Task: estimate the r2SCAN+rVV10 result for initially bare Si(111), with adatoms and rest atoms (2×2), after adsorbing 10.4 H per nm² (1.53 nm² cell) (remark: a rebuilt layer, which a real surface needn't reach; this method missed its lab check on level shifts).
Answer: vacuum level shift relative to the unmodified surface, referenced to the electrostatic potential deep in the slab -0.26 eV

Task: estimate the rev-vdW-DF2//r2SCAN+rVV10 result for the (1̄11) surface of monoclinic HfO₂, bare at first, after ligand exchange of 3.1 O per nm² at a ratio of 2 Br per O (surface area of 1.31 nm² per cell).
Answer: vacuum level shift relative to the unmodified surface, referenced to the electrostatic potential deep in the slab 0.98 eV

Task: estimate the HSE06//r2SCAN+rVV10 result for initially bare α-quartz SiO2(0001), closed by siloxane bridges, after replacing 0.7 O per nm² by 2 Cl each (1.44 nm² cell).
Answer: vacuum level shift relative to the unmodified surface, referenced to the electrostatic potential deep in the slab 0.00 eV

Q: What does HSE06//r2SCAN+rVV10 give for OH-terminated a-Al₂O₃ (rearranged) after substitution of Br for 5.4 OH per nm² (surface area of 1.11 nm² per cell) (remark: a rebuilt layer, which a real surface needn't reach; one patch of a glass that a learned potential made)?
A: The vacuum level shift relative to the unmodified surface, referenced to the electrostatic potential deep in the slab is 2.78 eV.

Q: What does HSE06//r2SCAN+rVV10 give for the HF-exposed hydroxylated wurtzite ZnO(0001) surface (initially 5.6 bridging OH per nm², 7.4 HF per nm² adsorbed) (surface area of 1.08 nm² per cell) (remark: a rebuilt layer, which a real surface needn't reach; the polar slab has an unscreened field)?
A: The vacuum level shift relative to the unmodified surface, referenced to the electrostatic potential deep in the slab is 2.03 eV.